| crystal | case | method | remark | magnitude of the difference between its faces' vacuum levels [eV] |
|---|---|---|---|---|
| freestanding (100)-oriented nonpolar Pbcn ZrO₂ thin film with a thickness of 6 cation layers | indexing cell 5.0 Å × 5.6 Å × 5.2 Å, H₂O uptake of 2 per 29 Å² per side | r²SCAN on r²SCAN+rVV10 geometries | not checked against measurements; the Pbcn crystal isn't quite a minimum; sensitive to the arrangement of H | 0.00 |